GaBeGd (P6₃/mmc) was studied in r2SCAN meta-GGA, where its shear modulus equals 56 GPa and its Young's modulus equals 136 GPa.

MoWCr₂O₈ (C2) was studied in r2SCAN meta-GGA, where its volume equals 14.1 Å³ per atom.

FeMnO₂ (P3̄m1) was studied in r²SCAN+U+rVV10, where its volume equals 10.5 Å³ per atom.

Within r²SCAN+U, V₂NbFeO₈ (Immm) is found to have a volume of 10.5 Å³ per atom.

Within r²SCAN+rVV10, SnCsS₃ (P1̄) is found to have a magnetic moment of 0.00 μB per atom.

Within r²SCAN+rVV10, AgYTe2 (P3m1) is found to have a calculated band gap of 1.31 eV.

YLaF₆ (Pmn2₁) was studied in r2SCAN meta-GGA, where its bulk modulus equals 107 GPa.

Zr4I5Br3 (Pm) (no spin) was studied in HSEsol, where its calculated least direct gap equals 0.78 eV and its density equals 5.60 g/cm³.